Calculated properties

Crystal; Space group; Theory; Remark; Result
hexagonal CaRh6As4; P-6m2, hexagonal; r²SCAN; -; "G 67 GPa; Young's modulus E 179 GPa"
chalcopyrite CuBSe2; -; ensemble Monte Carlo (on r2SCAN's valleys corrected by HSE06); -; "drop in electron drift velocity from its peak to its value at twice the peak field 11 %; maximum of the electron velocity–field curve 1.12 10⁷ cm/s; field strength at which the electron drift velocity rises to 90% of its maximum 21 kV/cm; electron drift mobility in the field direction from Monte Carlo simulation 860 cm²/(V s); electron ⟨E⟩ at 100 kV/cm 0.273 eV; average electron velocity over the first 50 nm at 100 kV/cm 1.40 10⁷ cm/s"
trigonal Cd3TeSe2; P3m1, trigonal; r2SCAN+rVV10; -; ΔEf -0.6 eV atom⁻¹
GdBiO3; R-3; Boltzmann equation in r2SCAN; without scattering by spins; "κL,max/κL,min at 300 K (r2SCAN, BTE) 1.19; 300 K lattice thermal conductivity (LTC) in the lowest-κ direction from r2SCAN Boltzmann transport calculations 2.85 W/(m K); Tr(κL)/3 (r2SCAN, T = 300 K) 3.2 W/(m K)"